[DFT-HSE06] Si hopping along Si⁰-Si³⁺-O at a Si(110)/SiO2 interface, model D (entry 1: Si-Si 2.29 Å, Si-O-Si 115°) at -0.1% strain: defect formation energy relative to the atom in c-Si = 4.77 eV, ΔE of the hop = -0.200 eV, activation barrier Ea for the diffusion jump = 0.61 eV